Sb₂V (C2/m) by DFT-r2SCAN => E_form -0.10 eV atom⁻¹